First-principles data

| Crystal | Case | Theory | Remark | Range of the initial-state C 1s shifts over the like atoms (highest less lowest) [eV] |
|---|---|---|---|---|
| bare RuAl (110) substrate | C atom (bonded to H, 2 C and Ni, and to Ru of the surface; one of 2 alike) of intact adsorbed NiCp2, surface concentration Γ = 1.00 nm⁻² | r2SCAN on r2SCAN+rVV10 geometries | partly dissociated, with a bond stretched by over 18% | 0.06 |